We ran B2GP-PLYP-D3(BJ)//ωB97X-D3(BJ) on the gas-phase dissociative ionization e⁻ + In(NMe2)3 → In(NMe2)2 + NMe2⁺ + 2 e⁻ (remark: not checked against measurements; a ground state's spin is unsure; the ion is taken intact, though it has a lower isomer) and found that its thermodynamic threshold energy at 0 K is 11.15 eV.
When MoCl5 adsorbed on a full inhibitor layer of bis(dimethylamino)dimethylsilane (bound by SiMe2(NMe2)2 → SiC6H17N2* + ½ H2; 1.2 per nm²) on clean (111) surface of platinum (1.67 nm² supercell) is calculated with optB88-vdW//r2SCAN+rVV10 (remark: not checked against measurements; its electronic state is in doubt), the energy of molecular adsorption, with negative values meaning bound is -3.07 eV.
When a free pair of neutral yttrium and indium atoms (zero of energy at infinitely separated atoms, lowest electronic state obtained) is calculated with scalar-relativistic ωB97M-V (remark: not checked against measurements), the pair interaction energy at an interatomic distance of 0.3 Å is 11224.1 eV, the pair interaction energy at an interatomic distance of 0.35 Å is 7704.5 eV, the pair interaction energy at an interatomic distance of 0.4 Å is 5353.2 eV, the pair interaction energy at an interatomic distance of 0.45 Å is 3789.9 eV, the pair interaction energy at an interatomic distance of 0.5 Å is 2776.1 eV and the pair interaction energy at an interatomic distance of 0.6 Å is 1599.9 eV.
We ran harmonic transition-state theory on RPBE//rev-vdW-DF2 on *SiH2 → *SiH + *H over Mo(111) and found that its log₁₀ of the forward rate constant kf (s⁻¹) at 200 °C is 12.1, its log₁₀ of the forward rate constant kf (s⁻¹) at 300 °C is 12.3, its log₁₀ of the forward rate constant kf (s⁻¹) at 400 °C is 12.5 and its log10 of the reverse reaction rate per site in s⁻¹ at unit coverages and 300 °C is 8.9.
We ran HSE06 on r2SCAN geometries on a Ga atom (bonded to 4 O; 3.32 Å from the defect) at an O vacancy holding two H (charge +2; as one H on metal and a hydroxyl; the missing O was bonded to 1 Ga and 2 Zn; nearest metals Ga at 1.8 Å, Zn at 2.5 Å, Zn at 2.8 Å, In at 3.1 Å and Ga at 3.7 Å) in low-density a-InGaZnO4 model with ρ = 4.75 g·cm⁻³ (remark: such values missed their lab check; a learned potential made the glass) and found that its ⁷¹Ga NMR quadrupolar coupling parameter C_Q is 21.2 MHz.
We ran LDA on r2SCAN+rVV10 geometries on an unsupported 8-cation-layer (011) slab cleaved from ferroelectric o-ZrO2 (Pca21) (c as the polar axis, biaxial strain of -1.5%, OH⁻/H⁺ adsorbed on the positive/negative polar surfaces, 1 each per 37 Å²) (remark: not checked against measurements; sensitive to the arrangement of H) and found that its vacuum-level shift on going from the negatively to the positively polarised face is 0.71 eV.
We ran DFT (r2SCAN) on nickel diarsenide [Pbca] (crystal structure from r²SCAN, cell edges a, b, c in order of increasing length) and found that its ballistic-limit conductance per cross-sectional area, current crossing the (111) plane is 0.130 ×10¹⁵ S/m².
We ran r2SCAN+rVV10 on the etch step (*N)2(*NH)SiF + H2O(g) → (*N)2SiF(OH)···*NH2 (H2O adding across the Si-N back bond (to *NH); biaxially strained by -4%) on β-Si3N4(0001) surface with 6.0 NH2 groups and 6.0 NH groups per nm² (1.38 nm² surface cell) and found that its newly formed Si–O bond distance in the product state is 1.73 Å and its newly formed N–H bond distance in the product state is 1.03 Å.
We ran r2SCAN+rVV10//rev-vdW-DF2 on 1,3-cyclohexadiene dissociation (C6H8* → cyclo-CH2CHCHCHCHCH* + H*) on Ru(10-11) (chd: 1,3-cyclohexadiene) (remark: not checked against measurements) and found that its reaction energy with each species adsorbed separately is -0.71 eV.
When Mg segregant at the Σ11 (113)[1-10] STGB in fcc Cu (one solute per 0.85 nm² of boundary area) is calculated with RPBE (remark: only its sign in r2SCAN was checked against measurements), the Δ(2γ_int) per solute atom in the Rice-Wang model, solute at its most stable site on either fracture surface (negative = embrittling) is -0.26 eV.
When the removal of one surface atom as TiBr(g) on Br-covered TiN(100) at a coverage of 2.8 Br atoms/nm², starting from the clean surface (0.71 nm² surface cell) is calculated with rev-vdW-DF2//r2SCAN+rVV10 (remark: not checked against measurements; an upper bound), the lowest-energy removal cost among the sites examined, any ligands taken off the surface is 8.09 eV.
When a Sc dopant on a Si site in 4H-silicon carbide (at the k site of Si, total magnetic moment 1 μ_B for q = 0 and 0 μ_B for q = -1) is calculated with hybrid DFT (HSE06) (remark: such energies were too low in their lab check), the Eem for electron capture at q = 0 (vertical, if radiative) is 2.23 eV, the vertical electron photoionization energy of the defect in charge state -1 is 3.01 eV, the vertical luminescence energy for valence-band hole capture, initial defect charge -1 is 0.13 eV and the vertical hole photoionization energy of the defect in charge state 0 is 0.91 eV.
We ran harmonic transition-state theory on rev-vdW-DF2 on the reaction AlCpI2* → AlCpI* + I* on Al-terminated θ-CuAl2(001) (remark: this method missed its lab check on barriers) and found that its log10 of the reverse reaction rate per site in s⁻¹ at unit coverages and 300 °C is 11.8 and its log10 of the reaction probability per incident gas molecule at 300 °C is 0.0.
When Hf0.5Zr0.5O2:Y (Pca2₁, 12.5% cation-site substitution, 3.12% of O sites vacant for charge balance) (coherently strained (111) film, +2% biaxial, disorder represented by one Hf14Zr14Y4O62 quasirandom cell, single ferroelectric domain, 1-axis long, 3-axis parallel to the fluorite-referenced polarization) is calculated with DFT (PBEsol) (remark: not checked against measurements; the polar phase is strongly distorted), the out-of-plane d33,f of a substrate-clamped film is 4.10 pm/V.
When one CH4 molecule in Si4O5N2 in the amorphous state (most stable site in a single supercell, center 3.21 Å from the nearest unperturbed host atom, shortest guest–host distance d(H–O) = 2.49 Å, static) is calculated with r2SCAN+rVV10 (remark: a learned potential made the glass), the rigid-host harmonic frequency ω of guest mode 7 (in descending order of frequency) is 1320 cm-1, the rigid-host harmonic frequency ω of guest mode 8 (in descending order of frequency) is 1310 cm-1, the rigid-host harmonic frequency ω of guest mode 9 (in descending order of frequency) is 1310 cm-1, the rigid-host harmonic frequency ω of guest mode 10 (in descending order of frequency) is 250 cm-1, the rigid-host harmonic frequency ω of guest mode 11 (in descending order of frequency) is 200 cm-1 and the rigid-host harmonic frequency ω of guest mode 12 (in descending order of frequency) is 150 cm-1.
When wurtzite AlN with Ca on 4.17% of the cation sites and Ti on 4.17% of the cation sites (stress-free, one quasi-random Al44Ca2Ti2N48 cell, single domain) is calculated with r2SCAN+rVV10 (remark: not checked against measurements), the C11 is 372 GPa, the C12 is 141 GPa, the C13 is 115 GPa, the C33 is 335 GPa and the C44 is 112 GPa.
We ran DD-RSH-CAM on interstitial B in diamond-cubic Ge [Fd-3m] (remark: a lower state may be missing; a further charge may be stable; this method missed its lab check) and found that its q_min (lowest stable charge state) is -1 e.
We ran rev-vdW-DF2 on the surface dissociation step CH3NH2* + * → CH2NH2* + H* on Hf/N-terminated HfN(100) (remark: the program warned about an electronic state) and found that its transition-state C–H bond length for the bond being broken is 1.58 Å, its imaginary frequency of the transition state (magnitude, rigid slab) is 1149 cm-1, its q_Bader(ads) at the TS is -0.59 e and its ΔZPE‡ (forward) is -0.19 eV.
When a free-standing (110) film of 6 cation layers cut from tetragonal (P42/nmc) HfO2 (indexed on a 3.6 × 3.6 × 5.2 Å cell, with 2 H2O taken up on each face per 26 Å² cell) is calculated with one-shot HSE06 on r2SCAN+rVV10 orbitals and geometries (remark: not checked against measurements), the bulk energy of the parent phase with respect to monoclinic P21/c bulk is 155.5 meV per cation.
When the reaction CH3C(CH2)N* → CH3CN* + CH2* on Si-terminated CoSi2(111) is calculated with optB88-vdW//rev-vdW-DF2 (remark: the same calculation in rev-vdW-DF2 missed its lab check), the energy barrier for the surface reaction from the adsorbed initial state is 1.67 eV.
We ran DFT (r2SCAN) on an In atom (bonded to 6 O; 3.92 Å from the defect) at an O vacancy holding one H (charge +1; as H on metal; the missing O was bonded to 1 In, 1 Ga and 1 Zn; nearest metals Ga at 1.8 Å, In at 2.1 Å, Zn at 2.4 Å, In at 3.2 Å and Zn at 3.3 Å) in amorphous In-Ga-Zn-O (In:Ga:Zn = 4:2:3) (remark: not checked against measurements; a learned potential made the glass; without the cell's charged background, about 0.2 eV higher per unit of positive charge; with the core hole its sign may differ) and found that its ΔEB(In 1s, initial state) with respect to the pristine-film In average is 0.13 eV and its initial-state In 1s core-level binding energy shift relative to the same atom in the defect-free structure is 0.02 eV.
When a 2-atom Al cluster adsorbed on H-passivated Si(100)-2×1, one H bonded to every dimer atom (energetically lowest form found, including reactive binding to the surface) is calculated with r2SCAN+rVV10 (remark: it reacts with the surface, and a lower structure may well be missing), the d_min(Al-Al) in the cluster is 2.60 Å, the shortest adsorbate–H(surface) distance is 1.59 Å, the Bader net charge on the supported cluster (positive = electron-deficient) is 1.78 e, the net spin magnetization of the cluster by Hirshfeld partitioning is 0.0 Bohr magnetons and the E_adh (vs. isolated cluster at its as-adsorbed geometry, positive if bound) is 2.46 eV.
We ran r2SCAN+rVV10 on the reaction Si-O + HF → Si-F + H-O of one molecule with one Si-O bond in fluorosilicate glass (SiOF) with 7% F (modelled as Si36F8O68) (at one 1.63 Å bond picked for a low transition state, with the attacked Si bonded to 4 O, and the leaving O to 2 Si at an angle of 132° to the bond) (remark: the glass is a bond-switching model) and found that its ZPVE contribution to the reactant-complex energy (w.r.t. the infinitely separated molecule and glass) is 0.06 eV and its ZPE correction to the reaction energy (from the gas-phase molecule and pristine glass) is 0.11 eV.
When the reaction Si(OH)(OtBu)3 → Si(OtBu)3* + OH* (Si(OH)(OtBu)3 = tris(tert-butoxy)(hydroxy)silane) on bare W(110) (1.13 nm² cell, gas at 10 Pa) is calculated with transition-state theory on r2SCAN+rVV10 (remark: this method missed its lab check on sticking probabilities; crowded by its periodic images; the adsorbed molecule has a nearly broken bond; the saddle may be that of another motion), the log10 A (s⁻¹), reaction from the adsorbed state, 250 °C is 12.8 and the log k (base 10, k in s⁻¹) for the surface reaction from the adsorbed state at 250 °C is 11.9.
We ran transition-state theory on optB88-vdW//r2SCAN+rVV10 on trichloro(cyclopentadienyl)hafnium adsorbed on a full inhibitor layer of bis(dimethylamino)dimethylsilane (bound by SiMe2(NMe2)2 + H* → SiC4H12N* + C2H7N; 2.1 per nm²) on amorphous SiO2 surface bearing 4.1 OH groups per nm² (1.45 nm² supercell) (remark: not checked against measurements; one patch of a glass that a learned potential made; the slab has a lower form; with estimated vibrations) and found that its Arrhenius desorption activation energy of the intact molecule at 250 °C is 0.89 eV, its common logarithm of k_des in s⁻¹ for the molecularly adsorbed species leaving intact at 150 °C is 7.2, its common logarithm of k_des in s⁻¹ for the molecularly adsorbed species leaving intact at 250 °C is 9.2 and its common logarithm of k_des in s⁻¹ for the molecularly adsorbed species leaving intact at 350 °C is 10.6.
When m-ZrO2 (space group P21/c) with substitutional Y at 6.25% and Sc at 6.25% of cation sites plus charge-compensating vacancies at 3.12% of O sites (no applied stress, one SQS realization with cell contents Zr28Y2Sc2O62) is calculated with DFT (LDA), the orientationally averaged static dielectric constant, clamped cell is 18.7, the minimum principal static dielectric constant (clamped, constant strain) is 16.3, the intermediate principal low-frequency dielectric constant at constant strain, ionic plus electronic is 19.1 and the highest principal static relative permittivity at constant strain is 20.9.
We ran rev-vdW-DF2 on the surface dissociation step AlH(CH3)2Cl* + * → Al(CH3)2Cl* + H* on Al/Rh-terminated RhAl(110) (remark: this method puts whole depositions too far uphill; a bond is so stretched that an adsorbate may be little more than its pieces) and found that its reaction energy with each species adsorbed separately is -0.01 eV.
We ran DFT (r2SCAN) on an O atom (bonded to 1 In and 2 Ga; to 1 In and 3 Ga without the defect; 3.74 Å from the defect) at interstitial H (charge -1; as a hydroxyl; nearest metals Ga at 2.4 Å, Ga at 2.4 Å, Ga at 2.4 Å, Ga at 2.5 Å and Ga at 2.8 Å) in amorphous In-Ga-Zn oxide (In:Ga:Zn = 1:4:1) (remark: such values missed their lab check; a learned potential made the glass; it may ionize in a larger cell; metals trap two of the electrons, and in HSE06 such forms are almost never as stable as charge +1) and found that its ¹⁷O C_Q is 4.29 MHz and its ηQ is 0.69.
When the gas-phase ion-pair formation e⁻ + HfCpBr → HfCp⁺ + Br⁻ + e⁻ is calculated with CCSD(T)//ωB97X-D3(BJ) (remark: not checked against measurements; a ground state's spin is unsure), the thermodynamic threshold energy at 0 K is 7.55 eV.
We ran r2SCAN+rVV10 on AlEt3 adsorbed on hydroxylated wurtzite ZnO(10-10), with 3.0 terminal OH, 3.0 bridging OH and 3.0 H2O per nm² (adsorbed as the whole molecule, 0.75 per square nanometre) (remark: a bond of the surface opens) and found that its shortest Al(adsorbate)-O(surface) bond length is 1.87 Å and its largest Al-C bond length change upon adsorption is 0.049 Å.
When a Ga atom (bonded to 4 O; 2.80 Å from the defect) at interstitial H (charge +1; as a hydroxyl; nearest metals Ga at 2.4 Å, Zn at 2.5 Å, Zn at 2.6 Å, Ga at 2.8 Å and Zn at 3.1 Å) in amorphous Ga-Zn oxide (Ga:Zn = 1:2) is calculated with DFT (r2SCAN) (remark: such values missed their lab check; a learned potential made the glass), the ⁷¹Ga NMR quadrupolar coupling parameter C_Q is -8.9 MHz and the ηQ is 0.27.
When Ru diffusion via vacancies in osmium [P6_3/mmc] (on the Os sublattice, in a pair with one Os vacancy) is calculated with DFT (r2SCAN) (remark: not checked against measurements), the in-plane migration barrier, (001) plane is 3.22 eV, the upper bound on the barrier to 3D long-range migration, Em is 3.36 eV, the maximum saddle-point energy of the dopant-moving jumps, with the lowest dopant–vacancy pair as zero is 2.92 eV and the solute–vacancy binding enthalpy at 0 K (positive when the pair is bound) is 0.04 eV.